Simulation summary

Compound, Symmetry, Case, Method, Remark, Substitution energy E_sub [eV]
ordered MgS0.5Se0.5, "P-4m2, #115", "iodine at the selenium position, 1 out of 8", PBE+D3(BJ), doubtful: it includes the strain energy of another functional's geometry, 1.93
rhombohedral perovskite KNbO3, -, "tungsten at the niobium position, 1 out of 7", r2SCAN, doubtful, 2.50
Hf2CO, "R-3m, #166", "tantalum at the hafnium position, 1 out of 14", PBE, doubtful: it includes the strain energy of another functional's geometry, 1.36
GaAl2BP4, "Pmm2, #25", "germanium at the boron position, 1 out of 4", PBEsol+D3, doubtful: it includes the strain energy of another functional's geometry, -0.55
Zr2CS MAX phase, -, "chlorine at the sulfur position, 1 out of 8", PET-OMat-S (machine-learned potential), -, 1.09
intermetallic Au3CuNi2Sn2, "Amm2, #38", "zinc at the copper position, 1 out of 4", MACE-MPA-0 (machine-learned potential), -, -0.34
Mg2Zn4S3Te3, "Cm, #8", "indium at the zinc position (next to 1 S and 3 Te), 1 out of 12", PBEsol, -, 1.43
beta-Si3N4, -, "aluminum at the silicon position, 1 out of 12", PBEsol, -, 1.53